1. CaLaIr (Pnma), Sr substituting for Ca, 1 in 8: HSE06 hybrid DFT density of states within about 0.4 eV of the Fermi level 0.427 states/eV per atom
2. Cd₄ZnSe₂Te₃ (Imm2), (010)-oriented surface, film thickness 8.8 Å: optB88-vdW ionization potential 5.50 eV
3. IrCu₃Al₆ (P3m1): DFT-LDA (remark: doubtful: it includes the strain energy of another functional's geometry) formation energy -0.40 eV per atom
4. Sn₂BiSbSe₂S₃ (Cm): r2SCAN-L (remark: doubtful: so small a gap may close between the k-points) computed band gap 0.03 eV
5. Ta₃Nb₂W₅ (P2/m), (110)-oriented surface, film thickness 7.1 Å: MACE-MPA-0 (machine-learned potential) surface energy 3.08 J/m²
6. B₂S₂O₉, neutral vacancy on the B sublattice in a sheet, 52 atoms/cell: r2SCAN meta-GGA (remark: doubtful) ionization potential 9.31 eV
7. PtAl₄Si (R-3m), neutral antisite Al on the Si sublattice, 24 atoms/cell: v2-sregTM (remark: doubtful) density of states within about 0.4 eV of the Fermi level 0.332 states/eV per atom
8. CuAg2InTiSe4 (P-42m): M06-SX (remark: doubtful) hole mass (harmonic mean over directions) 1.169 m_e
9. HfZr₂Cu (P4/mmm): DFT (PBEsol) computed band gap 0.00 eV
10. CsCl-type iron monoaluminide, Ta atom occupying a Fe lattice site, substitution level 1/16: optB86b-vdW density of states within about 0.4 eV of the Fermi level 1.156 states/eV per atom, spin polarisation near the Fermi level -37.89 %, net spin moment of the cell 5.882 μB, largest spin moment on one atom 0.509 μB
11. SiSn (Pm): r2SCAN meta-GGA lattice constant a 7.363 Å, lattice constant b 4.239 Å, lattice constant c 10.41 Å
12. wolframite-type gallium tantalate (P2/c), Na atom occupying a Ta lattice site, substitution level 1/8: DFT (PBEsol) net spin moment of the cell 4 μB, largest spin moment on one atom 0.613 μB
13. Ni₇Al (I4/mmm), (100)-oriented surface, film thickness 3.5 Å: r2SCAN+rVV10 (remark: doubtful: it includes the strain energy of another functional's geometry) surface energy 2.74 J/m²
14. Cd₄MnS₄Se (I-4), (100)-oriented surface, film thickness 4.6 Å: r2SCAN meta-GGA electron affinity 4.67 eV
15. MgTiAu₄ (P4/mmm), (110)-oriented surface, film thickness 7.2 Å: HSE12s density of states within about 0.2 eV of the Fermi level 0.560 states/eV per atom
16. Y₂PTe (R3m), Zr atom occupying an Y lattice site (3-fold site), substitution level 1/14: HSEsol density of states within about 0.4 eV of the Fermi level 0.348 states/eV per atom